According to HSE06@PBE, a thin film exposing the (11-20) face of ordered Mg0.5Zn0.5O (roughly 8 Å in thickness, a {110} face of the cubic parent, outermost zinc substituted with mercury) has an E_vac − E_CBM of 2.99 eV.
At the DFT-PBE level, a neutral missing germanium atom (site 1 of 4) in ordered Ge0.8Si0.2 (P-1) (supercell size: 30 atoms) shows an average displacement of first-nearest-neighbor atoms away from the defect site of -0.608 Å and a largest displacement magnitude among host-lattice atoms of 2.213 Å.
According to DFT-r2SCAN, a thin film exposing the (0001) face of Ni (approximately 12 Å thick) has a magnetization M of 0.75 μ_B/atom.
At the SevenNet-l3i5+D3(BJ) (machine-learned potential) level, arsenic replacing sulfur (site 2 of 4) in ZrSnS4 (P-3m1) (1 out of 24) shows a ΔE_sub of 1.40 eV.
At the rev-vdW-DF2 level, a (001)-oriented TiN surface (19.1 Å thick film) shows an electronic DOS in a window of about ±0.2 eV centered on the Fermi energy of 0.413 states/eV per atom.
At the PBE+D3(BJ) level, a two-dimensional structure of ordered Sc2Se1.5Te1.5 (P2/m) (layer number N = 1) shows an E_vac − E_CBM of 4.86 eV.
At the DFT-r2SCAN level, ScIn3C3 (P-6m2) shows a cell volume per atom of 17.9 A^3/atom.
According to DFT-r2SCAN, CdZnSeTe (P1) has a calculated maximum gap around the Fermi energy of 0.647 eV and a calculated HOMO-LUMO gap of 0.647 eV.
At the DFT-PBE level, antimony replacing niobium in TaNbW2C4 (P3m1) (1 out of 4) shows an electronic DOS in a window of about ±0.4 eV centered on the Fermi energy of 0.387 states/eV per atom.
At the DFT-PBE level, a (100)-oriented HgTe surface (I-4m2) (14.7 Å thick film) shows an electronic DOS in a window of about ±0.2 eV centered on the Fermi energy of 0.358 states/eV per atom.
At the DFT (LDA) level, a (10-11)-oriented TiO2 surface (P3_221) (7.8 Å thick film) shows an E_vac − E_CBM of 4.82 eV. In experiments on TiO2 (rutile, P42/mnm), the electron affinity is 4 eV (single crystal, vacuum-reduced n-type, derived using Au work function 4.9 eV, Au Schottky barrier height).
At the DFT-PBEsol level, a (11-20)-oriented CuPt-ordered In0.5Al0.5P surface (4.0 Å thick film) shows an ionization potential (IP) of 5.74 eV.
At the DFT-PBE level, LiSbSe2 (Cm) shows a cell volume per atom of 24.5 A^3/atom.
According to r2SCAN+D3(BJ), a neutral missing tantalum atom (site 2 of 2) in 4H(b)-TaSe2 (Se-rich environment, 36 atoms per supercell) has an E_form of 1.67 eV.
At the DFT-PBE level, CdMg3Se2Te2 (Cmm2) shows an E_f of -0.92 eV/atom.
According to DFT-HSE06, a two-dimensional structure of InS has a calculated band gap of 2.79 eV.
According to DFT-PBEsol, a neutral missing copper atom in θ-Al2Cu (I4/mcm) (supercell size: 24 atoms) has an electronic DOS in a window of about ±0.4 eV centered on the Fermi energy of 0.364 states/eV per atom.
According to DFT-PBEsol, a (010)-oriented ordered Sc0.25Al0.75N surface (Cm) (8.0 Å thick film) has a mean distance to the closest neighbouring atom of 1.870 Å, a film thickness t from the outermost nuclear positions of 6.808 Å and a minimum atomic pair distance r_min of 1.795 Å.
According to DFT (LDA), InGaPSb (R3m) has a calculated HOMO-LUMO gap of 0.000 eV.
At the DFT-PBEsol level, a neutral missing carbon atom in Zr2CN (Pmmm) (biaxial ε∥ = +3% in (100) ({110} in cubic indices), 32 atoms/cell) shows an average displacement of first-nearest-neighbor atoms away from the defect site of 0.098 Å and a largest displacement magnitude among host-lattice atoms of 0.125 Å.
At the DFT-PBEsol level, YGaO3 (R32) shows a cell volume per atom of 12.0 A^3/atom.
According to DFT-PBE, ordered MgAl0.5In0.5 (P2/m) has an electronic DOS in a window of about ±0.4 eV centered on the Fermi energy of 0.377 states/eV per atom.
At the DFT-PBEsol level, a (11-20)-oriented NiCu3 surface (R-3m) (7.5 Å thick film) shows a surface formation energy of 2.14 J/m².
According to DFT-r2SCAN, barium replacing yttrium (site 2 of 3) in Y6ScInN8 (C2/m) (1 out of 12) (remark: doubtful: the moment doesn't fit the electron count, so bands are partly filled on this k-mesh) has a total magnetic moment per cell of 0.887 μ_B and a maximum site-projected spin moment of 0.106 μ_B.